Computed values

TiIr [Cmmm] | PBEsol+SOC | density of states N(E) averaged over approximately E<sub>F</sub> ± 0.4 eV: 0.783 states/eV per atom
HfNb3Sn2 [Amm2] | DFT-PBEsol (remark: doubtful: it relaxed to a cell whose proportions differ from the given one's by over 8%) | density of states N(E) averaged over approximately E<sub>F</sub> ± 0.4 eV: 0.691 states/eV per atom | Hill shear modulus: 76.50 GPa | Young's modulus (Voigt–Reuss–Hill average): 196.8 GPa | highest Γ-point phonon frequency of the simulation cell: 211.3 cm-1 | Nb<sub>2</sub>Sn–Hf<sub>2</sub>Sn mixing energy (I4/mmm endmembers as reference): 18.19 meV atom⁻¹ | ν<sub>VRH</sub>: 0.286
Ge<sub>3</sub>As<sub>4</sub> [Fd-3m] | DFT-PBEsol | density of states N(E) averaged over approximately E<sub>F</sub> ± 0.4 eV: 0.566 states/eV per atom
MoWReS5Te [Cm] | DFT (LDA) | density of states N(E) averaged over approximately E<sub>F</sub> ± 0.4 eV: 0.360 states/eV per atom | Mo<sub>2</sub>ReS<sub>5</sub>Te–W<sub>2</sub>ReS<sub>5</sub>Te mixing energy (Cm endmembers as reference): -6.561 meV atom⁻¹
MnGaSn [I4mm], biaxially strained by +0.5% in the (001) plane | LDA (VWN) | density of states N(E) averaged over approximately E<sub>F</sub> ± 0.4 eV: 0.741 states/eV per atom | maximum site-projected spin moment: 3.149 μB
hexagonal WC [P-6m2] | hybrid DFT (HSE06) | density of states N(E) averaged over approximately E<sub>F</sub> ± 0.4 eV: 0.099 states/eV per atom
CoAgNi<sub>4</sub>Ga<sub>2</sub> [I4/mmm] | DFT-PBEsol | density of states N(E) averaged over approximately E<sub>F</sub> ± 0.4 eV: 0.976 states/eV per atom | near-E<sub>F</sub> spin polarization: -50.15 % | Hill shear modulus: 72.30 GPa | Young's modulus (Voigt–Reuss–Hill average): 192.1 GPa | highest Γ-point phonon frequency of the simulation cell: 302.5 cm-1 | maximum site-projected spin moment: 1.396 μB
TiTaO<sub>4</sub> [I4<sub>1</sub>md] | DFT-PBEsol | density of states N(E) averaged over approximately E<sub>F</sub> ± 0.4 eV: 0.515 states/eV per atom | near-E<sub>F</sub> spin polarization: 36.99 % | maximum site-projected spin moment: 0.442 μB
TaNb<sub>2</sub>Pd<sub>6</sub>Al<sub>3</sub> [Cmmm] | WC | density of states N(E) averaged over approximately E<sub>F</sub> ± 0.4 eV: 0.610 states/eV per atom
LaSc<sub>3</sub>S<sub>4</sub> [Pm-3m] | DFT-PBEsol | density of states N(E) averaged over approximately E<sub>F</sub> ± 0.4 eV: 0.606 states/eV per atom | Hill shear modulus: 45.43 GPa | Young's modulus (Voigt–Reuss–Hill average): 118.2 GPa | highest Γ-point phonon frequency of the simulation cell: 384.4 cm-1 | ScS–LaS mixing energy (Fm-3m endmembers as reference): 158.2 meV atom⁻¹ | ν<sub>VRH</sub>: 0.300
Fe<sub>6</sub>Sn<sub>3</sub>SiGe<sub>2</sub> [Immm] | AM05 | density of states N(E) averaged over approximately E<sub>F</sub> ± 0.4 eV: 0.777 states/eV per atom | Fe<sub>2</sub>SnGe–Fe<sub>2</sub>SnSi mixing energy (Fm-3m endmembers as reference): 4.406 meV atom⁻¹
La<sub>3</sub>Y<sub>3</sub>Bi<sub>3</sub>Te<sub>2</sub>Se [Cm], under 2 GPa pressure | DFT (LDA) | density of states N(E) averaged over approximately E<sub>F</sub> ± 0.4 eV: 0.484 states/eV per atom
Ag<sub>3</sub>AsO<sub>4</sub> [P-43n] | TPSS | density of states N(E) averaged over approximately E<sub>F</sub> ± 0.4 eV: 0.324 states/eV per atom
PtF<sub>3</sub> [R-3c] | PBEsol+SOC | density of states N(E) averaged over approximately E<sub>F</sub> ± 0.4 eV: 0.543 states/eV per atom
NbRh2Hg [Fmmm] | DFT-PBEsol | density of states N(E) averaged over approximately E<sub>F</sub> ± 0.4 eV: 0.454 states/eV per atom | highest Γ-point phonon frequency of the simulation cell: 215.9 cm-1
AlRh2Ni [P4/mmm] | optB88-vdW | density of states N(E) averaged over approximately E<sub>F</sub> ± 0.4 eV: 0.984 states/eV per atom
LuBiO<sub>2</sub> [R-3m] | r2SCAN+D3(BJ)-ATM | density of states N(E) averaged over approximately E<sub>F</sub> ± 0.4 eV: 0.161 states/eV per atom
HfZr<sub>5</sub>N<sub>6</sub> [P-6m2] | DFT-PBEsol | density of states N(E) averaged over approximately E<sub>F</sub> ± 0.4 eV: 0.266 states/eV per atom | Hill shear modulus: 159.8 GPa | Young's modulus (Voigt–Reuss–Hill average): 399.7 GPa | elastic stiffness constant C<sub>11</sub>: 509.6 GPa | elastic stiffness constant C<sub>12</sub>: 149.0 GPa | elastic stiffness constant C<sub>13</sub>: 134.9 GPa
Ta<sub>2</sub>Pt<sub>3</sub> [Fmmm] | rev-vdW-DF2 | density of states N(E) averaged over approximately E<sub>F</sub> ± 0.4 eV: 0.596 states/eV per atom
La<sub>2</sub>AlCd [Cmmm] | hybrid DFT (HSE06) | density of states N(E) averaged over approximately E<sub>F</sub> ± 0.4 eV: 0.577 states/eV per atom
Sn7Ge6Pb3 [Pm] | HISS | density of states N(E) averaged over approximately E<sub>F</sub> ± 0.4 eV: 0.040 states/eV per atom
La<sub>2</sub>Rh<sub>3</sub>Ni [R-3m] | PBEsol+SOC | density of states N(E) averaged over approximately E<sub>F</sub> ± 0.4 eV: 0.631 states/eV per atom
Mg<sub>2</sub>Cu<sub>3</sub>PtZn<sub>6</sub> [Imm2] | DFT-PBEsol | density of states N(E) averaged over approximately E<sub>F</sub> ± 0.4 eV: 0.338 states/eV per atom | highest Γ-point phonon frequency of the simulation cell: 310.8 cm-1
Mg2Sc3TiC2Sn2 [Fmmm] | hybrid DFT (HSE06) | density of states N(E) averaged over approximately E<sub>F</sub> ± 0.4 eV: 0.262 states/eV per atom | highest Γ-point phonon frequency of the simulation cell: 600.4 cm-1 | MgSc<sub>2</sub>CSn–MgTi<sub>2</sub>CSn mixing energy (P4/mmm endmembers as reference): 18.53 meV atom⁻¹
Lu<sub>2</sub>ZnIn [P4/mmm] | r2SCAN+D3(BJ)-ATM | density of states N(E) averaged over approximately E<sub>F</sub> ± 0.4 eV: 0.532 states/eV per atom
Au<sub>2</sub>P<sub>2</sub>Se<sub>3</sub>S [Cm] | MS-B86bl | density of states N(E) averaged over approximately E<sub>F</sub> ± 0.4 eV: 0.136 states/eV per atom
A15 Ta<sub>3</sub>Si [Pm-3n] | hybrid DFT (HSE06) | density of states N(E) averaged over approximately E<sub>F</sub> ± 0.4 eV: 0.780 states/eV per atom | highest Γ-point phonon frequency of the simulation cell: 259.4 cm-1
ordered Hf<sub>1.75</sub>Zr<sub>0.25</sub>Al [Cm] | AM05 | density of states N(E) averaged over approximately E<sub>F</sub> ± 0.4 eV: 0.715 states/eV per atom
Al2Co [P4/mmm] | SCAN+rVV10 | density of states N(E) averaged over approximately E<sub>F</sub> ± 0.4 eV: 0.411 states/eV per atom
CuAuSb<sub>4</sub> [Fdd2] | DFT (r2SCAN) | density of states N(E) averaged over approximately E<sub>F</sub> ± 0.4 eV: 0.409 states/eV per atom | highest Γ-point phonon frequency of the simulation cell: 181.0 cm-1 | CuSb<sub>2</sub>–AuSb<sub>2</sub> mixing energy (Pnnm endmembers as reference): -2.571 meV atom⁻¹
L10 AuPd | DFT-PBEsol | density of states N(E) averaged over approximately E<sub>F</sub> ± 0.4 eV: 0.780 states/eV per atom | free-carrier plasma energy averaged over all directions: 6.659 eV | ω<sub>p</sub> (basal plane): 6.651 eV | intraband plasma energy for polarisation parallel to the c axis: 6.674 eV | (ρλ)_avg over directions: 8.422 10⁻¹⁶ Ω m² | ab-plane ρ × λ: 8.374 10⁻¹⁶ Ω m²
Ba<sub>2</sub>Sc<sub>2</sub>AsP [Imma] | DFT-PBEsol | density of states N(E) averaged over approximately E<sub>F</sub> ± 0.4 eV: 1.060 states/eV per atom | Hill shear modulus: 13.53 GPa | Young's modulus (Voigt–Reuss–Hill average): 34.37 GPa | highest Γ-point phonon frequency of the simulation cell: 301.5 cm-1 | BaScAs–BaScP mixing energy (P4/nmm endmembers as reference): 2.224 meV atom⁻¹ | ν<sub>VRH</sub>: 0.270